When interstitial oxygen in an m-ZrO2(010) stack contacted on both sides by TiN(001) electrodes (4.1 Å inside the electrode from interface 1, 9.2×10¹³ per cm²) is calculated with HSE (remark: one site in one model; the defect moves or rebonds away from this site; only metastable here; only its sign was checked against measurements), the electron barrier shift (positive for an increase in effective work function) is 0.04 eV.
When V_O in a TiN(111)/m-HfO2(001)/TiN(111) stack (0.9 Å from the electrode's outer plane at interface 2, at a site bonded to 1 Hf + 3 Ti, 6.3×10¹³ per cm²) is calculated with r²SCAN (remark: one site in one model; only its sign was checked against measurements), the electron barrier shift (positive for an increase in effective work function) is 0.01 eV.
When the H_i defect in a W(001)–orthorhombic Hf0.5Zr0.5O2–W(001) heterostructure (1.5 Å from the electrode's outer plane at interface 2, 7.5×10¹³ per cm²) is calculated with LAK (remark: one site in one model; only its sign was checked against measurements), the electron barrier shift (positive for an increase in effective work function) is -0.04 eV.
When N-site Al in TiN(111)/o-phase Hf0.5Zr0.5O2/TiN(111) (in the electrode's outer plane at interface 1, at a site bonded to 6 Ti, 6.3×10¹³ per cm²) is calculated with r²SCAN (remark: one site in one model; the defect moves or rebonds away from this site; includes another atom's leaving its site; includes a wider rearrangement of the stack; the oxide holds a little charge at the Fermi level; only its sign was checked against measurements), the electron barrier shift (positive for an increase in effective work function) is -0.01 eV.
When Cl on O's site in a stack of amorphous Al2O3 between W(110) electrodes with 6.2 more O per nm² (1.8 Å from the electrode's outer plane at interface 1, at a site bonded to 1 Al + 3 W, 8.8×10¹³ per cm²) is calculated with HSE (remark: one site in one model; the defect moves or rebonds away from this site; includes a wider rearrangement of the stack; another form of the defect shifts it differently; only its sign was checked against measurements), the electron barrier shift (positive for an increase in effective work function) is 0.83 eV.
We ran LAK on H on O's site in a stack of amorphous HfO2 between W(110) electrodes with 6.2 more O per nm² (1.3 Å from the electrode's outer plane at interface 1, at a site bonded to 1 Hf + 2 W, 8.8×10¹³ per cm²) (remark: one site in one model; only its sign was checked against measurements) and found that its electron barrier shift (positive for an increase in effective work function) is -0.07 eV.
When substitutional Al on the Hf site in the Ti3AlC(001)/m-HfO2(001)/Ti3AlC(001) metal–insulator–metal stack (2.8 Å from the electrode's outer plane at interface 1, at a site bonded to 6 O, 7.5×10¹³ per cm²) is calculated with LAK (remark: one site in one model; only its sign was checked against measurements), the electron barrier shift (positive for an increase in effective work function) is 0.20 eV.
We ran HSE on a vacancy on an O site in a stack of amorphous HfO2 with TaN(001) electrodes on both sides (2.1 Å from the electrode's outer plane at interface 1, at a site bonded to 3 Hf + 1 Ta, 8.0×10¹³ per cm²) (remark: one site in one model; only its sign was checked against measurements) and found that its electron barrier shift (positive for an increase in effective work function) is 0.07 eV.
When N replacing O in amorphous Al2O3 between molybdenum (110) electrodes (1.1 Å from the electrode's outer plane at interface 1, at a site bonded to 1 Al + 3 Mo, 8.9×10¹³ per cm²) is calculated with GGA-PBEsol (remark: one site in one model; only its sign was checked against measurements), the electron barrier shift (positive for an increase in effective work function) is 0.00 eV.
We ran GGA-PBEsol on O interstitial in a TaC(001)/monoclinic HfO2(001)/TaC(001) stack (2.1 Å from the electrode's outer plane at interface 2, 7.5×10¹³ per cm²) (remark: one site in one model; only its sign was checked against measurements) and found that its electron barrier shift (positive for an increase in effective work function) is 0.17 eV.
When F on O's site in a stack of amorphous SiO2 between Ru(0001) electrodes with 1.1 more O per nm² (2.4 Å from the electrode's outer plane at interface 1, at a site bonded to 1 Ru + 1 Si, 10.5×10¹³ per cm²) is calculated with LAK (remark: one site in one model; only its sign was checked against measurements), the electron barrier shift (positive for an increase in effective work function) is -0.47 eV.
We ran r²SCAN on an N vacancy in a TiN(001)–a-Ta2O5–TiN(001) sandwich containing 5.2 surplus O atoms per nm² (4.3 Å inside the electrode from interface 1, at a site bonded to 6 Ti, 8.6×10¹³ per cm²) (remark: one site in one model; only its sign was checked against measurements) and found that its electron barrier shift (positive for an increase in effective work function) is 0.04 eV.